BaAs2Sb (C2/m)
functional: revTPSS
remark: doubtful: it includes the strain energy of another functional's geometry
ΔHf: -0.64 eV/atom

Ti2Pt2GeSi (P-4m2)
functional: SevenNet-l3i5 (machine-learned potential)
single-crystal elastic constant C44: 48.66 GPa
VRH Poisson's ratio: 0.378
polycrystalline longitudinal elastic wave velocity vl: 4.672 km/s
transverse acoustic velocity vT in polycrystalline form: 2.069 km/s
Debye temperature from elastic wave velocities: 267.8 K

AgAuS2 (C2/m), +2% uniaxial strain along [100], other dimensions held
functional: rVV10
electronic density of states near the Fermi level (within about 0.2 eV): 0.100 states/eV per atom
E_strain: 1.097 meV/atom
uniaxial stress (+ tensile, − compressive): 0.803 GPa

Pt3Cd (Pm-3m)
functional: HSE06
atomic volume: 15.9 Å^3/atom